DFT results

compound; symmetry; system; functional; remark; formation energy [eV/atom]
In2Te5; C2/m, monoclinic; 2D sheet, layer count 1; rVV10; -; -0.1
Fe3GaSi2; P6/mmm, hexagonal; -; SevenNet-l3i5 (machine-learned potential); -; -0.4
MgScPt; P-62m, hexagonal; -; DFT-HSE06; doubtful: it includes the strain energy of another functional's geometry; -1.0
Cs4H2FBr; Pmmm; -; DFT-PBEsol; -; -1.2